Calculated properties

BiGaSe<sub>2</sub>Te [P3m1, trigonal] was studied in r2SCAN+rVV10, where its density of states within about 0.4 eV of the Fermi energy equals 0.083 states/eV per atom.

C substituting for N (site 3 of 3) in B3N2P [C222] (1 in 8) was studied in DFT (PBEsol) (remark: doubtful: the cell isn't fully relaxed), where its theoretical largest spacing between adjacent energy levels near the Fermi level equals 0.593 eV and its theoretical energy of the lowest unoccupied state relative to the highest occupied state equals 0.000 eV.

Within SOGGA11, a neutral missing Zn atom in ZnRh<sub>2</sub>B [P2<sub>1</sub>/m, monoclinic] (supercell size: 32 atoms) is found to have a density of states within about 0.4 eV of the Fermi energy of 0.445 states/eV per atom.

PtZr<sub>2</sub>Si<sub>2</sub> [Immm, orthorhombic] was studied in PET-MAD-S 1.6 (machine-learned potential), where its K<sub>0</sub> equals 146 GPa.

Within PBEsol+SOC, an Ag-on-Fe substitution (site 2 of 2) in beta-iron disilicide (1 of 8 replaced) (remark: doubtful: the moment doesn't fit the electron count, so bands are partly filled on this k-mesh) is found to have a total magnetic moment per cell of 1.757 μ_B, a largest atomic spin magnetic moment of 0.445 μ_B and a magnitude of the largest atomic orbital magnetic moment of 0.007 μ_B.

Within DFT (r2SCAN), a (100) slab of Hf<sub>2</sub>N<sub>2</sub>O [C2/m, monoclinic] (11.1-Å-thick slab) is found to have an ionisation energy of 4.90 eV.

Sn<sub>2</sub>HfSe<sub>6</sub> [R-3, rhombohedral] was studied in r2SCAN+D3(BJ), where its theoretical E<sub>gap</sub> equals 0.43 eV.

Within r2SCAN+D4, a 2D slab of CuAsF<sub>5</sub> [C2/c, monoclinic] (number of layers: 1) (remark: not the ground state) is found to have a magnetic moment of 0.14 μ_B/atom.

Within MGGAC, a (11-20) slab of lithium antimonate (LiSbO<sub>3</sub>) [R-3c, rhombohedral] (7.8-Å-thick slab) is found to have an electron affinity of 5.92 eV.

Within hybrid DFT (HSE06), RbC<sub>2</sub>O<sub>2</sub> [P-1, triclinic] is found to have a theoretical largest spacing between adjacent energy levels near the Fermi level of 4.212 eV and a theoretical energy of the lowest unoccupied state relative to the highest occupied state of 4.212 eV.

AlZn<sub>2</sub>Ag<sub>9</sub> [P4/mmm, tetragonal] was studied in DFT (r2SCAN), where its cell length a equals 4.046 angstrom and its unit-cell edge length c equals 12.13 angstrom.

Within HSE12s, a (10-10)-oriented film of Fe<sub>2</sub>Ge (thickness ≈ 11 Å, Co substituted for the outermost Fe) is found to have a theoretical E<sub>gap</sub> of 0.00 eV.